Computed values

crystal; symmetry; case; method; remark; result
amorphous mixed oxide of indium, gallium and zinc in the atomic proportions 3:2:1; -; "O atom (bonded to 1 In and 2 Ga; 1.97 Å from the defect) at interstitial H (charge -1; as a hydroxyl; nearest metals Ga at 2.6 Å, Ga at 2.6 Å, In at 2.6 Å, Ga at 2.6 Å and In at 2.7 Å)"; DFT-r2SCAN; "not checked against measurements; a learned potential made the glass; it may ionize in a larger cell; metals trap two of the electrons, and in HSE06 such forms are almost never as stable as charge +1; without the cell's charged background, about 0.2 eV higher per unit of positive charge; with the core hole its sign may differ"; "ΔEB(O 1s, initial state) with respect to the pristine-film O average -0.16 eV; defect-induced initial-state shift in the O 1s binding energy of the same atom -0.03 eV"
Rh(100) slab, initially bare, with Cl surface coverage of 13.9 atoms per square nanometre; -; removal of one surface atom as RhCl3(g), 1.15 nm^2 surface supercell; RPBE//r2SCAN+rVV10; "not checked against measurements; a rebuilt layer, which a real surface needn't reach; an upper bound; its electronic state is in doubt; r2SCAN+rVV10's magnetism here may be an artefact"; E_removal (easiest site found, any ligands from the surface) 1.35 eV
clean Si(100)-p(2×2) with buckled dimers; -; "band of the skeletal bend at CH bonded to two C and Hf (the lower in wavenumber of 2 such; 2 modes per cell) at the reacting site after the step HfCp(NMe2)3 → Hf(C5H5)(NMe2)2* + NMe2*, supercell cross-section 1.2 nm²"; r2SCAN+rVV10; "not checked against measurements; the product may have lower forms"; infrared intensity I⊥ (per cell, field perpendicular to the surface plane) 0.0 km/mol
held-flat layered hexagonal Al0.75Sc0.25N with 6.25% O substituting on the anion sublattice and 2.08% charge-compensating vacancies on the cation sublattice; -; epitaxially strained to the (0001) plane of the wurtzite phase at -2% biaxial strain, single Al35Sc12N45O3 SQS; r2SCAN+rVV10; not checked against measurements; "lattice constant a 3.157 Å; c lattice parameter 4.580 Å"
short-circuited metal-ferroelectric-metal capacitor with (001)-oriented Pca21 Hf0.5Zr0.5O2 and RuAl(110) electrodes; -; 8 cation planes thick, ordered alloy, CsCl-type RuAl strained to fit the film, abrupt single-domain model, polarization counted from cubic fluorite, with 1 O added for each outermost cation at its top interface, at the top electrode; TASK on r2SCAN+rVV10 geometries; "the same calculation in r2SCAN+rVV10 missed its lab check; an electrode reconstructed; includes any change in the interface's bonding"; electron barrier change ΔΦn upon polarization switching (away from the electrode minus toward it) 0.25 eV
anatase titanium dioxide; No. 141; vacancy-mediated S diffusion on the O sublattice, path: the lowest for long-range travel, charge +2; DFT-r2SCAN; "a rival form or path lies close; not checked against measurements"; "minimum eigenvalue of ΔPij = Pij(saddle) − ⟨Pij(ground state)⟩, averaged over orientations, P being the elastic dipole tensor (positive for expansion) -3.2 eV; middle principal value of the elastic dipole difference between the transition state and the orientational average of the ground state, positive for expansion 5.1 eV; largest principal value of the saddle-point elastic dipole tensor relative to the orientationally averaged ground-state dipole tensor (positive for lattice expansion) 8.0 eV"
interstitial H atom close to the interface of a-Al2O3 with bixbyite-type In2O3(001); -; 1.2 Å into the amorphous Al2O3 from interface 1, bonded to 1 O at charge +1, bonded to 2 In at charge -1, Fermi level at the VBM of bixbyite In2O3, against H2 molecules; HISS; "one site in one model; not checked against measurements"; "formation energy of the +1 charge state -4.03 eV; formation energy of the 0 charge state 2.47 eV"
NiSi (nickel monosilicide); No. 62; interstitial C diffusion, highest-energy TS for 3D migration, C coordination: 3 Si + 3 Ni; DFT-r2SCAN; -; "shortest C-Si interatomic distance 1.79 Å; shortest C-Ni interatomic distance 2.05 Å; d(C–nearest ideal Si site) 1.36 Å; jump length of C 1.60 Å"
amorphous mixed oxide of indium, gallium and zinc in the atomic proportions 2:1:3; -; "In atom (bonded to 5 O; to 6 O without the defect; 2.59 Å from the defect) at an O vacancy holding one H (charge +1; as H on metal; the missing O was bonded to 3 In and 1 Zn; nearest metals In at 2.0 Å, In at 2.1 Å, Zn at 2.5 Å, In at 2.6 Å and Zn at 3.2 Å)"; DFT-r2SCAN; "not checked against measurements; a learned potential made the glass; without the cell's charged background, about 0.2 eV higher per unit of positive charge; with the core hole its sign may differ"; "ΔEB(In 1s, initial state) with respect to the pristine-film In average 0.43 eV; defect-induced initial-state shift in the In 1s binding energy of the same atom 0.33 eV"
3/4-ML F-covered GaN(0001) (ML = one F per top Ga); -; ligand transfer F* + SiHCl(CH3)2 → Cl* + SiHF(CH3)2, which hands Cl to a top Ga atom (originally bonded to 3 N and 3 F), 1.40 nm^2 surface supercell; HSE06-D3(BJ)//r2SCAN+rVV10; "not checked against measurements; other bonds change too; the polar slab has an unscreened field"; energy change from the most tightly bound state found to the separated products 1.57 eV
gas-phase abstraction from Al(CH3)2Cl by NH2 to form Al(CH2)(CH3)Cl and NH3; -; -; ωB97M-V//ωB97X-D3(BJ); "this method missed its lab check on activation energies; the saddle lies below the separated products"; enthalpy of activation at 298 K (doublet pathway, from separated reactants) -33.4 kJ mol⁻¹
rearranged form of bare C54-TiSi2(001), after adsorbing 7.7 O per nm²; -; removal of one surface atom as SiO(g), 1.57 nm² cell; rev-vdW-DF2//r2SCAN+rVV10; "not checked against measurements; a rebuilt layer, which a real surface needn't reach; an upper bound; r2SCAN+rVV10's magnetism here may be an artefact"; E_removal (easiest site found, any ligands from the surface) 3.47 eV
the reaction SiH3Cl* → SiH3* + Cl* on Si-terminated tetragonal MoSi2(112) precovered with 3.6 (Cp) per nm²; -; 1.65 nm² cell; optB88-vdW//rev-vdW-DF2; "the same calculation in rev-vdW-DF2 missed its lab check on clean surfaces' barriers; the layer rearranges into a higher form than its reference, and a lower one may exist; the barrier may be too high, as the path starts above the reactants' lowest state; the search may have missed a lower arrangement of the layer"; reverse reaction barrier with respect to separately adsorbed products 1.52 eV
single Ta adatom at an A step (with a square microfacet) of Cu(111); -; -; DFT-PBEsol; "the adatom is metastable, as it's lower once it enters or rearranges the surface; functionals disagree on its spin"; adatom energy at the step bottom relative to the terrace -1.306 eV
regular C-C bond with added H and OH near the interface of SiO2 on the polar faces of 4H-SiC (model 4); -; distance from interface 1 1.1 Å, within 4H-SiC, (0001) Si-face in contact with SiO2; HISS; "one site in one model; a lower structure may be missing; the defect moves or rebonds away from this site; a nearby site is lower; a lower state of another sort isn't counted; its depth differs with its charge; the same calculation in HSE06 missed its lab check"; E(+2/+1) − EV in terms of the 4H-SiC valence band edge 1.24 eV
reaction Ir(hfac)(CO)2(g) + CH3CH2I(g) + 3/2 H2(g) → Ir(s) + 2 CF3CHO(g) + C2H2(g) + 2 CO(g) + CH4(g) + HI(g); -; hfac: hexafluoroacetylacetonate; ωB97M(2) with measured sublimation enthalpies; the same calculation in ωB97M-V missed its lab check; ΔrH(298 K) 3.80 eV